DFT results

Compound & Symmetry & Case & Method & Remark & Energy of formation [eV] \\
\hline
Co3Ti3Ge2Si & P3, #143 & neutral Ge vacancy defect (VGe) (next to 3 Co and 6 Ti), 27-atom host supercell, chemical potentials taken from the elemental phases & DFT-PBEsol & - & 3.21 \\
InGaAs2 & P3m1 & neutral Ga-on-As antisite (next to 4 In), 32-atom cell, from the pure elements & MACE-MPA-0+D3(BJ) (machine-learned potential) & - & 1.19 \\
barium titanate (BaTiO3) & Amm2, #38 & neutral O vacancy defect (VO) (next to 1 Ti), 30-atom host supercell, chemical potentials taken from the elemental phases & revPBE & doubtful: it includes the strain energy of another functional's geometry & 5.42 \\
R8 germanium & - & neutral lattice vacancy (VGe) (site 2 of 2), 32-atom host supercell, chemical potentials taken from the elemental phases & DFT (r2SCAN) & doubtful: it includes the strain energy of another functional's geometry & 1.78 \\